Calculated properties

formula  space group  case  method  remark  result
SiCl₃CH₃_ads → SiCl₂CH₃_ads + Cl_ads on silicon-terminated Mo₃Si(110)  -  -  RPBE//rev-vdW-DF2  not checked against measurements  Δ_rE for separately adsorbed species -0.51 eV
TiCl4 adsorbed on bare β-Ga2O3(010)  -  coverage 0.73 per nm², intact  r2SCAN+rVV10  partly dissociated, with a bond stretched by over 18%; the surface is metastable, as it has a lower form; a bond of the surface opens  Bader charge on the adsorbate (net, positive for electron loss) -0.01 e; change in vacuum level on adsorption 0.34 eV
SiH₄ on the bare Ta-terminated θ-TaN(0001) surface  -  coverage 1.12 per nm², reacted: split into SiH3 (on Ta) and H (on Ta), 1 Si-H bond opened  r2SCAN+rVV10  this method missed its lab check; the surface is metastable, as it has a lower form; other products may be lower  adsorption energy with surface reaction, referenced to the gas-phase molecule (exothermic negative) -4.36 eV
atomic fluorine adsorbed on the AlN(101̄0) surface with one OH on each topmost Al atom and one H on each topmost N atom  -  adsorbate loading of 1.08 per nm²  RPBE-D3//r2SCAN+rVV10  not checked against measurements; the surface is metastable, as it has a lower form; a bond of the surface opens  adsorption energy E_ads (negative = exothermic) -1.81 eV; energy of adsorption from half an isolated F₂ molecule -0.83 eV
AlCl₃ adsorbed on an α-cristobalite SiO₂(101) slab carrying 4.9 F per nm²  -  not dissociated, surface concentration 0.61E14 cm-2  RPA+rSE@PBEsol//r2SCAN+rVV10  not checked against measurements; counts from the monomer, though the vapour can be largely dimers  adsorption energy E_ads (negative = exothermic) -0.64 eV
copper  Fm3̄m  Si impurity on the (111) surface, non-reconstructed (557) vicinal, terraces 12.4 Å across bounded by close-packed type-A steps (square-faceted risers), Si line density 1 per 7.6 Å of step  PBEsol  not checked against measurements; sensitive to the k-mesh; the binding is too near zero to tell its sign  energy gain on moving from the preferred terrace site to the preferred step site (positive if more stable at the step) 0.00 eV; change in step energy per unit length on moving Si from the terrace to the step 0 meV/Å; log10 enrichment factor of the preferred step site over the preferred terrace site from dilute-limit Boltzmann statistics at 25 °C 0.0; log10 enrichment factor of the preferred step site over the preferred terrace site from dilute-limit Boltzmann statistics at 200 °C 0.0; log10 enrichment factor of the preferred step site over the preferred terrace site from dilute-limit Boltzmann statistics at 400 °C 0.0
the reaction Ru(C2H5)* + O* → Ru(CH3CH)* + OH* on Ru(10-11)  -  -  harmonic transition-state theory on r2SCAN+rVV10//rev-vdW-DF2  the same calculation in rev-vdW-DF2 missed its lab check on barriers; the barrier may be too low, as DFT didn't follow the whole path  log10 of the forward reaction rate per site in s⁻¹ at unit coverages and 200 °C -2.2; log10 of the forward reaction rate per site in s⁻¹ at unit coverages and 300 °C 0.4; log10 of the forward reaction rate per site in s⁻¹ at unit coverages and 400 °C 2.2; common logarithm of the rate constant of the back reaction in s⁻¹ per site, at 300 °C and unit coverages 3.5
hydrogenated a-C containing 36 atom % H (C₉₆H₅₄ supercell)  -  one triplet O2 molecule  transition-state theory on r2SCAN on r2SCAN+rVV10 geometries  not checked against measurements; the glass is a bond-switching model; the search can miss sites where the gas takes an electron or reacts; may hold only below about 10^5 Pa; uncertain by an order of magnitude or more; a real film may be far more permeable; in some cells a lower path may be missing, or another electronic state may be lower, or the top is approximate, as no saddle converged  log10 of the permeation coefficient in mol/(m·s·Pa) (low-pressure limit, 25 °C, median of 5 cells) -42.1
the gas-phase dissociative electron attachment e⁻ + InEtCl → InEt + Cl⁻  -  -  CCSD(T)//ωB97X-D3(BJ)  not checked against measurements  E_th (thermochemical, 0 K) -0.72 eV
the gas-phase reaction MoF6 + H2O → MoF5(OH) + HF  -  -  PBE0-D3(BJ)  -  transition-state imaginary wavenumber (magnitude) 440 1/cm; O-H distance of the breaking bond at the TS 1.281 Å; Mo-F distance of the breaking bond at the TS 2.213 Å; F···H separation in the TS structure for the nascent bond 1.073 Å; Mo···O separation in the TS structure for the nascent bond 2.039 Å
Ta3S2  Aem2  r2SCAN structure, axes c < a < b  HSE06  its Fermi surface is small, so slight doping could change this greatly; it may really have a gap in this method  Sharvin conductance per unit area through the (111) plane 0.0158 ×10¹⁵ S/m²
HF + GeHF₂(SiH₃) reaction yielding GeHF₃ + SiH₄ in water  -  purely implicit solvation in pure water, undissociated molecules at 1 M  r2SCAN-D4/SMD//B3LYP-D4  checked against only a few measurements; the continuum hydrates HF too weakly  ΔG_rxn at 25 °C -47.9 kJ mol⁻¹